Calculated properties

[harmonic transition-state theory on r²SCAN+rVV10//rev-vdW-DF2] the reaction RuCl4* → RuCl3* + Cl* on Ru(0001) precovered with 11.8 H per nm², 1.02 nm² cell (remark: the same calculation in rev-vdW-DF2 missed its lab check on clean surfaces' barriers; may be too fast, as any rise to the separated fragments isn't counted; may be bound too weakly, as this method favours another spin): log10 of the forward rate constant in s⁻¹ (200 °C) = 8.7, log10 of the forward rate constant in s⁻¹ (300 °C) = 9.5, log10 of the forward rate constant in s⁻¹ (400 °C) = 10.0, log10 of the reaction probability per collision from the gas (300 °C, if the layer doesn't block it) = 0.0
[HSE06-D3(BJ)//r²SCAN+rVV10] sixfold-coordinated site on GaF3(01-12), reaction Ga* + 3 F* + 2 H(Me2amd)(g) → Ga vacancy + GaF(Me2amd)2(g) + 2 HF(g) (Me2amd = N,N'-dimethylacetamidinate) at a top Ga atom (originally bonded to 6 F), 2.01 nm² cell (remark: r2SCAN+rVV10 missed its lab check on which materials etch): overall reaction energy per atom removed = 3.56 eV
[r²SCAN+rVV10] a-SiO2 surface at a coverage of 4.1 OH/nm², band of the O-C stretch of CH3 bonded to O (mixed with the bend of OH bonded to Si; the highest in wavenumber of 3 such; one mode per cell) at the reacting site before the step O-H* + O-Hf(OMe)3* → (O)2Hf(OMe)2* + MeOH (earlier: Hf(OMe)4 monomer binds at O-H and loses OMe as MeOH), 1.5 nm² cell (remark: not checked against measurements; one small patch, and a learned potential made the glass): infrared intensity (per cell, field normal to the surface) = 30 km/mol
[HSE06 on r²SCAN geometries] amorphous InGaZnO_x (In/Ga/Zn molar ratio 1/3/2), O atom (bonded to 1 In, 1 Ga and 1 Zn; 2.86 Å from the defect) at an O vacancy (charge 0; the missing O was bonded to 2 Ga and 1 Zn; nearest metals Ga at 1.5 Å, Ga at 1.6 Å, Zn at 1.9 Å, Ga at 3.5 Å and Zn at 3.5 Å) (remark: such values missed their lab check; a learned potential made the glass): quadrupole coupling C_Q of ¹⁷O = -3.37 MHz
[rev-vdW-DF2] reaction HCl* → Cl* + H* on Si-terminated PtSi(011) (axes b < a < c) precovered with 6.3 Cl per nm², 1.58 nm² cell (remark: the surface itself rearranges): Cl-H distance in the transition state (breaking bond) = 1.74 Å, magnitude of the transition state's imaginary frequency (rigid slab) = 409 cm-1, net Bader charge on the adsorbate in the transition state = -0.21 e, zero-point correction to the forward barrier = -0.07 eV
[r²SCAN] amorphous Mo2C with one Mo atom replaced by Li, mean over sites (remark: not checked against measurements; a learned potential made the glass; only 1 site gave a value; sites were chosen for an easy hop of the host's atom): binding energy to a neighbouring Mo vacancy (positive if they attract) = 0.40 eV, barrier to hop into a neighbouring Mo vacancy = 0.11 eV, activation energy of the vacancy hop relative to Mo's own (barrier difference less binding) = -1.14 eV
[r²SCAN] amorphous InGaZnO_x (In/Ga/Zn molar ratio 1/3/6), O atom (bonded to 1 In, 1 Ga and 1 Zn; 2.68 Å from the defect) at an O vacancy (charge +2; the missing O was bonded to 1 Ga and 3 Zn; nearest metals Zn at 2.0 Å, Zn at 2.5 Å, Zn at 2.8 Å, Zn at 2.8 Å and Ga at 3.0 Å) (remark: such values missed their lab check; a learned potential made the glass; includes a lasting rearrangement of the glass): quadrupole coupling C_Q of ¹⁷O = 6.34 MHz, field-gradient asymmetry η = 0.33
[RPBE] Mn diffusion along the Σ9 (111)/(-1-15)[1-10] asymmetric tilt grain boundary in fcc Cu (remark: the same calculation in r2SCAN missed its lab check; metastable, as the host can rebuild around the defect): segregation energy from its most stable site in bulk Cu (negative if bound) = -0.17 eV
[HSE06+D3(BJ)] V_O–H pair near the amorphous HfO2/1L MoS2 heterointerface, 1.1 Å into the amorphous HfO2 from interface 1 (remark: one site in one model; its depth differs with its charge): net spin moment (charge state -2) = 1 μB, length of the H atom's shortest bond, to Mo (charge state -2) = 1.881 Å, intrinsic atomic orbital (IAO) charge of the H atom (charge state -2) = -0.17 e, largest Hirshfeld spin of one atom, on Mo (charge state -2) = 0.73 μB
[RPBE on r²SCAN geometries] ruthenium monoaluminide (RuAl) (space group Pm-3m, cubic), Sb diffusing by the vacancy mechanism, on Al's site, paired with a vacancy of Al (remark: not checked against measurements; a structure wasn't relaxed in its final electronic state; the vacancy wasn't relaxed in its final electronic state; in the lowest pair an atom of Ru has filled the Al vacancy and left its own site empty): solute-vacancy binding energy (positive if they attract) = 0.26 eV
[LC-ωPBE-D3(BJ)/SMD//B3LYP-D4] breaking of the Zn-Te bond in a cluster model of ZnTe, Zn(OH)(H2O)2-TeH, on reaction with HF in the aqueous phase, 3 further explicit waters, etchant at 1 mol/L, a path on which the metal first binds the new group (remark: this method missed its lab check; a structure keeps a stray imaginary mode; the metal has fewer neighbors than in many solids, so may react far more easily than its film; the metal may hold too few waters; ωB97M-V's barriers on metals are below measured ones): Gibbs energy barrier at 25 °C (largest rise from the reactants or any minimum reached first) = 52.0 kJ/mol, log10 of the Eyring rate per bond in s⁻¹ (25 °C, 1 mol/L of etchant) = 3.7
[G0W0@ωB97X-D3(BJ)//ωB97X-D3(BJ)] gaseous MoO(acac)2, name: bis(acetylacetonato)oxomolybdenum (remark: not checked against measurements): binding energy of occupied level 13 (counted from the highest, with levels of like energy grouped) = 13.2 eV, binding energy of occupied level 14 (counted from the highest, with levels of like energy grouped) = 13.4 eV, binding energy of occupied level 15 (counted from the highest, with levels of like energy grouped) = 13.7 eV, binding energy of occupied level 16 (counted from the highest, with levels of like energy grouped) = 13.8 eV, binding energy of occupied level 17 (counted from the highest, with levels of like energy grouped) = 14.3 eV, binding energy of occupied level 18 (counted from the highest, with levels of like energy grouped) = 14.4 eV
[HSE06] an O vacancy near the interface of Al2O3 on In-terminated InAs(001), 3.2 Å into the amorphous Al2O3 from interface 2, the lower cation-terminated (001) face of InAs against Al2O3, at a site bonded to 3 Al (remark: one site in one model; one charge is only metastable; includes a wider rearrangement of the stack; a nearby site is lower; a lower state of another sort isn't counted; a lower structure may be missing; this method missed its lab check): transition level above valence band of InAs (+2/+1) = 3.45 eV, transition level below conduction band of InAs (+2/+1) = -3.21 eV, transition level above valence band of amorphous Al2O3 (+2/+1) = 5.43 eV, transition level below conduction band of amorphous Al2O3 (+2/+1) = 0.01 eV, transition level above valence band of InAs (+2/0) = 2.05 eV, transition level below conduction band of InAs (+2/0) = -1.80 eV
[rev-vdW-DF2] SiH3Cl* → SiH3* + Cl* on Ni/Si-terminated NiSi(111) with 1.7 preadsorbed CH2CHCH2 per nm², 1.16 nm² cell (remark: not checked against measurements): reaction energy (each species adsorbed separately) = -1.24 eV
[r²SCAN] one-layer GaInSeTe2 sheet isostructural with α-In2Se3, atomic layers Te-Ga-Se-In-Te counted from the bottom, the polar form is the one with its fourfold metal below, in the reversed form with its fourfold metal above, on the polar form's lattice (remark: not checked against measurements; the gap closes away from the polar form, so it's sensitive to the k-mesh; the reversed form is unstable): energy relative to the polar form = 554.50 meV per 5-atom cell
[r²SCAN with HSE06 band edges] ordered Mg0.25Zn0.75Se (space group P-43m, cubic), Au interstitial (Au_i), an ordered alloy (remark: a lower state may be missing): highest stable charge = 1 e, lowest stable charge = -1 e
[r²SCAN] ZnO (space group P63mc), wurtzite structure, in tension along [2-1-13], other stresses relaxed: strain energy (at 1% tensile strain) = 0.5 meV/atom, strain energy (at 2.5% tensile strain) = 2.8 meV/atom, strain energy (at 5% tensile strain) = 10.8 meV/atom, strain energy (at 7.5% tensile strain) = 24.2 meV/atom, strain energy (at 10% tensile strain) = 42.5 meV/atom, strain energy (at 12.5% tensile strain) = 65.6 meV/atom
[rev-vdW-DF2] reaction Al(iPr-amd)* → Al* + iPr-amd* on Al/Cu-terminated θ-CuAl2(101), iPr-amd: N,N'-diisopropylacetamidinate (remark: this method puts whole depositions too far uphill): reaction energy (each species adsorbed separately) = 0.13 eV
[r²SCAN+rVV10] antipolar o-HfO2 (Pbca) with 6.25% Gd cation substitution compensated by 1.56% vacancies on the O sublattice, clamped to the polar phase's (111) plane at -3% biaxial strain, in its own lowest orientation, one quasi-random Hf30Gd2O63 cell: volume per cation site = 32.27 Å³, mean in-plane stress (positive if tensile) = -13.0 GPa
[r²SCAN+rVV10] ZrO2 in the polar orthorhombic Pca2_1 structure with N substituted on 3.12% and Cl on 3.12% of the anion sites, stress-free, Zr32O60N2Cl2 cell, uniform polarization reversal with oxygen crossing the cation planes, through Pbcm (remark: not checked against measurements): switching barrier = 110.3 meV per formula unit, energy of the reversed state relative to the start, with the dopants left in place = 5.9 meV per formula unit, spontaneous polarization (half the charge switched along c) = 62.4 μC/cm²
[PBE0-D3(BJ)//ωB97X-D3(BJ)] reactant complex of the gas-phase abstraction Ni(tmeda)Cl2 + Cl → Ni(CH3N(CH2)CH2CH2N(CH3)CH3)Cl2 + HCl, doublet; tmeda: tetramethylethylenediamine (remark: not checked against measurements; spin-contaminated): enthalpy at 298 K relative to the separated reactants = -90.6 kJ/mol
[r²SCAN] Y at the bcc Mo Σ13 (431)[-111] symmetric tilt boundary, most stable site, one solute atom per 1.01 nm²: shortest Y-Mo distance from the solute = 2.83 Å, Bader charge of the Y solute = 1.40 e, Voronoi volume of the Y solute = 19.6 Å³
[transition-state theory with Eckart tunneling on PBE0-D3(BJ)//ωB97X-D3(BJ)] protonolysis reaction Hf(CH3O)3F(g) + CH3OH(g) → Hf(CH3O)4(g) + HF(g) (remark: the same calculation in ωB97M-V missed its lab check on rates; in ωB97M-V at 300 °C it's limited by the products' separation, so only an upper bound): log10 of the rate constant in cm³ molecule⁻¹ s⁻¹ (100 °C, high-pressure limit) = -17.2, log10 of the rate constant in cm³ molecule⁻¹ s⁻¹ (200 °C, high-pressure limit) = -15.9, log10 of the rate constant in cm³ molecule⁻¹ s⁻¹ (300 °C, high-pressure limit) = -15.2, log10 of the rate constant in cm³ molecule⁻¹ s⁻¹ (400 °C, high-pressure limit) = -14.8
[r²SCAN+rVV10//rev-vdW-DF2] COOH/NiAl(100) (Al-terminated) (remark: the same calculation in rev-vdW-DF2 missed its lab check): formation energy (against H2O(g), CH4(g) and H2(g)) = 0.47 eV